Calculations on the SrGe4O9 (02-21) surface in P321 with r²SCAN yield a surface energy of 1.12 J/m2. With r2SCAN+rVV10, we obtain for NaLi2Sr2GaAs2Te2 in P21/c a density of 4.29 g/cm³, an energy above competing phases of 58 meV/atom and a cohesive energy of 3.42 eV/atom. With r²SCAN, we obtain for Ni5Zn2B2As in P4/mbm a volume of 10.6 Å³/atom. With LDA, we obtain for Sc6Ta2C7 in Fm-3m a bulk modulus of 199 GPa. Calculations on CuAl3PN5 in C2221 with DD-r2SCANH with spin-orbit coupling yield a theoretical band gap of 3.56 eV. With r²SCAN, we obtain for Mg25Al2O28 in C2/m a magnetic moment of 0.00 μB/atom. Calculations on SrCaSiB2O7 in Cmm2 with HSEsol yield a theoretical band gap of 7.25 eV. Calculations on interstitial H in GeSi2C3 in Cmc21 with the study of a defect (r2SCAN, against HSE06's band edges) yield a defect's formation energy in mid-gap, under the growth that favours it of 3.10 eV. Calculations on Nb2Ga2GeSi in Pm with r²SCAN yield a theoretical band gap of 0.00 eV. Calculations on Li2Pd4GeSi in P4/mmm with r2SCAN+rVV10 yield a formation energy of -0.63 eV/atom. With r²SCAN, we obtain for Ni3Ir2Zn4GeSb in P3m1 a density of 10.88 g/cm³, an energy above competing phases of 79 meV/atom, a cohesive energy of 3.91 eV/atom and a states at Fermi level of 0.45 per eV per atom. With r²SCAN, we obtain for the TiWCo6 (111) surface in Fm-3m a surface energy of 2.54 J/m2. Calculations on the Sc2MgN (01-18) surface in R-3m with r²SCAN yield a work function of 3.19 eV. With r2SCAN+U, we obtain for Ni4GeO6 in C2/m a formation energy of -1.39 eV/atom. With r²SCAN, we obtain for LaTaNi2Si2 in P-3m1 a volume of 17.0 Å³/atom. With r2SCAN+rVV10, we obtain for SiO2 in I222 a formation energy of -3.01 eV/atom. As measured, SiO2 (alpha, P3121) has a formation enthalpy of -910.94 kJ/mol (298 K). Calculations on NiTi4O10 in I41/a with HSE06 yield a theoretical least direct gap of 2.37 eV. Calculations on Ni2CuZn in P4/mmm with r²SCAN yield a shear modulus of 68 GPa and a Young's modulus of 182 GPa. With r2SCAN+U, at the ground state's structure, we obtain for SrCa3Lu8O16 in Pmc21 an estimated depth of Ce³⁺'s 5d level below the conduction band of 0.80 eV. Calculations on Ba4Zn3GeF16 in P1 with r²SCAN yield a formation energy of -3.33 eV/atom. With r²SCAN, we obtain for a neutral Fe vacancy in Fe2VAl in R3m (Fe-rich) a formation energy of 1.50 eV. With G0W0 with spin-orbit coupling, we obtain for Be2AlSbTe2 in Cc a theoretical band gap of 2.33 eV. With r2SCAN+rVV10, we obtain for Sn(BF4)2 in C2/m a formation energy of -2.91 eV/atom. Calculations on a neutral N vacancy in Th2TiN4 in Cmce (N-rich) with r²SCAN yield a formation energy of 2.21 eV.